DFT-HSE06 gives Cd on Si's site in diamond cubic Si [Fd-3m] (charge -1, spin 1/2, about Cs symmetry, nucleus: Si with 3 Si at 2.32 to 2.35 Å and 1 Cd at 2.49 Å, 4.07 Å from the atom with the most spin, mean of 2 alike) (remark: sensitive to the k-mesh; the isotropic part lacks core polarization) an isotropic part of the ²⁹Si hyperfine tensor of -11.7 MHz and an anisotropic ²⁹Si hyperfine constant b (A∥ = a + 2b) of -5.31 MHz.